{"compound": "ligand loss from adsorbed Mo(N(CH3)2)4 to adsorbed Mo(N(CH3)2)3 plus adsorbed N(CH3)2 on the (321) face of molybdenum precovered with 10.8 O per nm²", "system": "slab cell with a surface area of 1.67 nm²", "method": "harmonic transition-state theory on r²SCAN+rVV10//rev-vdW-DF2", "remark": "the same calculation in rev-vdW-DF2 missed its lab check on clean surfaces' barriers; the layer rearranges into a higher form than its reference, and a lower one may exist; the barrier may be far too high, as the path may not begin at the reactant's lowest pose; may be too fast, as any rise to the separated fragments isn't counted", "log10 of the forward rate constant in s⁻¹ (200 °C)": 6.4, "log10 of the forward rate constant in s⁻¹ (300 °C)": 7.5, "log10 of the forward rate constant in s⁻¹ (400 °C)": 8.3}